DFT results

crystal & space group & system & functional & remark & result \\
\hline
Ba2Ca2Sb2S & I4/mmm & - & r²SCAN + spin-orbit coupling & The undoped crystal's own electrons and holes change the coefficient by 10 μV/K or more up to 10¹⁸ per cm³ at 900 K, and the second set's often at heavier doping and lower temperature too. Those values hang on the gap, and on giving electrons and holes the same relaxation time. r2SCAN usually makes a gap too narrow. HSE06 gives these bands a gap of 0.88 eV & undoped carriers of each sign (300 K) 1e+13 per cm³ \\
FeTi4S8 & C2/m & - & r²SCAN + spin-orbit coupling & - & magnetic anisotropy constant 0.18 MJ/m³; magnetic anisotropy energy 0.26 meV per magnetic atom \\
C14 W$_2$Co$_3$Si & - & - & r2SCAN & - & shear modulus 181 GPa; Young's modulus 455 GPa \\
CaAuP & No. 194 & - & r2SCAN & - & field gradient Vzz (Au) 52.5 ×10²¹ V/m²; field gradient's asymmetry (Au) 0.00; quadrupole coupling size (Au) 694 MHz; highest NQR line (Au) 347 MHz \\
Ca$_2$Au$_7$Ge$_2$ & No. 12 & - & r2SCAN & - & field gradient's asymmetry (Ge) 0.38 \\
NiCu$_4$Au & No. 12 & 197Au Mössbauer spectrum & r2SCAN & - & quadrupole splitting (Au) -1.10 mm/s; field gradient Vzz (Au) -9.84 ×10²¹ V/m²; field gradient's asymmetry (Au) 0.58 \\
film of cubic ScAl$_3$ (110) on cubic Sc$_4$C$_3$ (110) & - & - & r²SCAN+rVV10 & this method failed a lab check: work of separation & work of separation 2.51 J/m² \\
Ba$_3$Te$_2$O$_9$ & No. 194 & Y$_{\mathrm{Ba}}$, Wyckoff position 4f (1/3, 2/3, 0.56), most favorable growth conditions for the defect & r²SCAN with HSE06 band edges & - & formation energy with Fermi level at valence band top (charge +1) -0.26 eV; formation energy with Fermi level at valence band top (charge -1) 6.52 eV \\
monoclinic double perovskite La$_2$CoFeO$_6$ & - & - & r²SCAN+U & - & volume 11.6 Å³ per atom \\
FeNi$_2$Pd$_8$ & No. 12 & - & r²SCAN + spin-orbit coupling & - & orbital moments (spins along b, Fe) 0.061 μB; orbital moments (spins along b, Ni) 0.078 μB; orbital moments (spins along [−0.05 0 1], Fe) 0.063 μB; orbital moments (spins along [−0.05 0 1], Ni) 0.081 μB \\
B$_6$P (boron subphosphide) & No. 166 & O$_{\mathrm{P}}$ & DD-RSH-CAM & - & transition level above valence band (+1/0) 0.43 eV; transition level below conduction band (+1/0) 2.93 eV; transition level above valence band (0/-1) 2.23 eV; transition level below conduction band (0/-1) 1.13 eV \\
beta-strontium cyanamide & No. 166 & absolute temperature 300 K & r2SCAN & - & lattice thermal conductivity 13 W/(m K); isotopically pure lattice thermal conductivity 13 W/(m K); lattice thermal conductivity in 100 nm grains 8.2 W/(m K); lattice thermal diffusivity 7.5 mm²/s; heat capacity weighted anharmonic linewidth percent of frequency 1.9 \\